Simulation summary

We ran HSE06 hybrid DFT on Cu2HgSiTe4 (space group #31) and found that its calculated band gap is 0.97 eV.